DFT results

LiLa₃Al₆Th₄Si₆O₁₀ (space group R3m) / r²SCAN / calculated density: 5.73 g/cm3 / cohesion energy: 6.06 eV/atom / N(E_F): 0.074 per eV per atom
Ag₄NiMnAl₂O₈ (space group P2/m) / r²SCAN+U / calculated density: 6.63 g/cm3 / E_hull (compound itself excluded from the hull): 6 meV per atom
Li3CrF6 (space group P21/c) / r²SCAN+U / calculated density: 3.23 g/cm3 / E_hull (compound itself excluded from the hull): 20 meV per atom
cubic perovskite CsCdBr3 (space group Pm-3m) / r²SCAN+rVV10 / calculated density: 4.86 g/cm3 / E_hull (compound itself excluded from the hull): 18 meV per atom / cohesion energy: 2.79 eV/atom [experiment: CsCdBr3 (hexagonal, P63/mmc): density = 4.77 g/cm³]
Cu₃ScIn₂O₆ (space group P6₃/mcm) / r²SCAN+U / calculated density: 5.79 g/cm3 / E_hull (compound itself excluded from the hull): 28 meV per atom
Na₂InIrS₄ (space group P2/m) / r²SCAN / calculated density: 5.16 g/cm3 / cohesion energy: 3.90 eV/atom
GaSbTe (space group R3̄m) / r²SCAN+D4 / calculated density: 5.43 g/cm3
CuAlO₂ (space group I4̄m2) / r²SCAN / calculated density: 4.08 g/cm3 / E_hull (compound itself excluded from the hull): 157 meV per atom / cohesion energy: 5.42 eV/atom [experiment: CuAlO2 (delafossite, R-3m): density = 5.06 g/cm³]
MgZrH₄ (space group P4/mmm) / r²SCAN / calculated density: 3.75 g/cm3 / E_hull (compound itself excluded from the hull): 52 meV per atom / cohesion energy: 3.20 eV/atom / N(E_F): 0.19 per eV per atom
Nb₃V₃O₈ (space group P2₁/m) / r²SCAN+U / calculated density: 5.93 g/cm3
TiB₂O₅ (space group R3m) / r²SCAN+U / calculated density: 3.17 g/cm3 / E_hull (compound itself excluded from the hull): 159 meV per atom
CoRuN2 (space group I-42d) / r²SCAN / calculated density: 7.39 g/cm3 / E_hull (compound itself excluded from the hull): 131 meV per atom / cohesion energy: 5.03 eV/atom / N(E_F): 0.45 per eV per atom
RaTiSe₃ (space group P2₁), no spin / r²SCAN+rVV10 / calculated density: 6.34 g/cm3 / cohesion energy: 4.71 eV/atom / N(E_F): 0.031 per eV per atom
Cs₄Ta₂S₁₁ (space group Pca2₁) / r²SCAN+rVV10 / calculated density: 4.10 g/cm3 / E_hull (compound itself excluded from the hull): 2 meV per atom / cohesion energy: 4.30 eV/atom
Ag2MgSiTe4 (space group I-4) / r²SCAN / calculated density: 5.17 g/cm3 / E_hull (compound itself excluded from the hull): 6 meV per atom / cohesion energy: 2.99 eV/atom
BaMg(O₂)₂ (space group P4/mmm) / rev-vdW-DF2 / calculated density: 4.41 g/cm3 / E_hull (compound itself excluded from the hull): 286 meV per atom